Q: What does RPA+rSE@PBEsol//r²SCAN+rVV10 give for AlCl3 adsorbed on fluorinated monoclinic HfO2(-111), with 18.3 F per nm² (coverage 0.76 per nm², intact) (remark: not checked against measurements; counts from the monomer, though the vapour can be largely dimers; the surface is metastable, as it has a lower form; a bond of the surface opens)?
A: The adsorption energy E_ads (negative = exothermic) is -1.44 eV.

Task: estimate the r²SCAN+rVV10 result for RuCpEt(CO)2 adsorbed on hydroxylated monoclinic ZrO2(-111), with 4.5 bridging OH per nm² (non-dissociative adsorption, θ = 0.75 nm⁻²) (remark: not checked against measurements).
Answer: adsorption energy E_ads (negative = exothermic) -1.01 eV

Q: What does HSE06-D3//r²SCAN+rVV10 give for AlCl3 adsorbed on zinc-blende ZnS(110), with one H2S for each top Zn, a third of them split into SH and H (non-dissociative adsorption, θ = 0.82 nm⁻²) (remark: not checked against measurements; counts from the monomer, though the vapour can be largely dimers)?
A: The adsorption energy E_ads (negative = exothermic) is -1.78 eV.

Task: estimate the RPBE-D3//r²SCAN+rVV10 result for Al(NMe2)3 adsorbed on hydroxylated anatase TiO2(001), with 4.7 terminal OH per nm² (non-dissociative adsorption, θ = 0.78 nm⁻²) (remark: not checked against measurements; the real surface's reconstruction is left out; counts from the monomer, though the vapour can be largely dimers; at best metastable, as a reacted form is lower in r2SCAN+rVV10).
Answer: adsorption energy E_ads (negative = exothermic) -1.85 eV

Task: estimate the rev-vdW-DF2//r²SCAN+rVV10 result for the NH/α-Al2O3(0001) adsorption system, bare surface (non-dissociative adsorption, θ = 0.73 nm⁻²) (remark: not checked against measurements).
Answer: adsorption energy E_ads (negative = exothermic) -1.91 eV

Q: What does r²SCAN+rVV10//rev-vdW-DF2 give for HCl adsorbed on Si-terminated tetragonal MoSi2(112) precovered with 9.7 N per nm² (1.24 nm² cell) (remark: the same calculation in rev-vdW-DF2 missed its lab check on clean surfaces; the surface itself rearranges; an adsorbed state may be short-lived; only a state on top of the layer, and a chemisorbed one may have been missed; the layer has a lower arrangement that the search missed; may include a further rebuilding of the surface)?
A: The E_ads (negative if bound) is -0.39 eV.

Task: estimate the r²SCAN+rVV10 result for NH3 adsorbed on Si(111) with monolayer OH termination of the top Si atoms (non-dissociative adsorption, θ = 0.87 nm⁻²) (remark: not checked against measurements; an idealized termination).
Answer: adsorption energy E_ads (negative = exothermic) -0.74 eV

Task: estimate the r²SCAN+rVV10 result for H2 adsorbed on α-quartz SiO2(0001) with 9.7 geminal silanols per nm² (coverage 0.70 per nm², intact) (remark: this method missed its lab check).
Answer: adsorption energy E_ads (negative = exothermic) -0.07 eV

Task: estimate the rev-vdW-DF2 result for C2H4 on clean C54-TiSi2(001) (non-dissociative adsorption, θ = 0.64 nm⁻²) (remark: not checked against measurements; the thin slab distorts; the surface is metastable, as it has a lower form).
Answer: adsorption energy E_ads (negative = exothermic) -1.48 eV

Task: estimate the rev-vdW-DF2 result for NH3 adsorbed on Ru(10-11) (remark: this method missed its lab check).
Answer: E_ads (negative if bound) -1.22 eV

Q: What does rev-vdW-DF2 give for Si2H6 adsorbed on Mo(110) with an Cl precoverage of 5.3 nm⁻² (in-plane cell area 1.12 nm²) (remark: this method missed its lab check on clean surfaces; an adsorbate has partly split; it may split as it lands)?
A: The E_ads (negative if bound) is -2.67 eV.

Q: What does r²SCAN+rVV10//rev-vdW-DF2 give for Al(hfac)(CH3)2 adsorbed on Rh(111) (hfac: hexafluoroacetylacetonate) (remark: the same calculation in rev-vdW-DF2 missed its lab check; a bond is so stretched that an adsorbate may be little more than its pieces; some starts fell apart, so it may be short-lived; the slab's lower magnetic state isn't used)?
A: The E_ads (negative if bound) is -3.40 eV and the E_f [Al(s)/CH4(g)/H2O(g)/HF(g)/H2(g) references] is 6.57 eV.